First-principles data

At the r2SCAN+U shifted to the HSE06 gap level, Rb2BaU2O7 (space group I4/mmm) shows a refractive index at 589 nm (across c) of 1.93 and a refractive index at 589 nm (along c) of 1.99.
According to r2SCAN+U, DyCrTeO6 (space group P-31c) has a mean Bader basin volume (Dy) of 13.9 Å³, a mean Bader basin volume (Cr) of 7.7 Å³, a mean Bader basin volume (Te) of 8.4 Å³ and a mean Bader basin volume (O) of 13.4 Å³.